Within MACE-MPA-0 (machine-learned potential), Cs$_{6}$OTe$_{2}$ [Fm-3m] is found to have a mean atomic volume of 44.5 Å³ per atom.